Simulation summary

r2SCAN, of the electrons alone, at long wavelengths gives orthorhombic LiF [Cmc2₁] a real part of the refractive index of 1.348 and an optical birefringence of 0.005. In the lab, LiF (Fm-3m) shows a refractive index of 1.392 (single crystal, average index).
r²SCAN predicts that monoclinic LaYIO₆Cl [P2/c] has a magnetic moment of 0.00 μ_B/atom.
HSE06 gives orthorhombic Ge₄Ir₆As₄S₉ [Cmc2₁] a theoretical electronic band gap of 2.18 eV.
r²SCAN gives V4HO3 [Pm-3m] a formation energy per atom of -1.64 eV/atom.
r²SCAN predicts that YMgPdSn [F-43m] has an average C_abs/V of a small sphere in water (λ = 700–1350 nm) of 6.4 μm² per μm³ and an average C_abs/V of a small sphere in water (λ = 400–700 nm) of 17.7 μm² per μm³.
r²SCAN predicts that NbMo2Ga [P42/mmc] has a bandwidth of hyperbolic dispersion of 0.00 eV, a C* of 3, a CIELAB lightness of 80, an a* of 1, a CIE b* of -2 and a minimum plasma energy over polarizations of 2.62 eV.
r²SCAN gives cubic YPd₂Cd [Fm3̄m] a flat-surface solar absorptance of 31 %, a negative of the ratio of the real to the imaginary part of the permittivity at 633 nm of 0.69, a reflectance at 633 nm of 52 %, a visible light transmittance of a film 10 nm thick of 54 %, a ΔR between polarizations at 633 nm of 0 points and an intermediate principal plasma energy normalized to the largest of 1.
r2SCAN+rVV10 gives orthorhombic Tl₂Ba₃I₈ [Pnma] a theoretical Eg^dir of 3.20 eV.
r²SCAN predicts that monoclinic SmBiNb₂O₈ [C2] has a formation energy per atom of -2.86 eV/atom.
GGA-PBEsol gives tetragonal LiPdH [P4/mmm] a ρel-ph (T = 300 K, lowest-resistivity direction) of 2.62 μΩ-cm, an electrical resistivity anisotropy ratio (max/min) of 1.85, a ρph(77 K) from Ziman's resistivity formula of 0.36 μΩ-cm, a temperature coefficient of the phonon-limited resistivity at 300 K of 0.53 % per K, a Drude scattering time τ at 300 K of 27.7 fs and a Drude plasma frequency ωp from PBEsol of 6.84 eV.
PBEsol, harmonic predicts that hexagonal HfAuGa [P6̄m2] (element: Au) has an Au RMS thermal displacement per Cartesian direction at 298 K from PBEsol of 0.075 Å.
r²SCAN predicts that BeZrN2 [P3m1] has an electron effective mass of 0.78 m_0.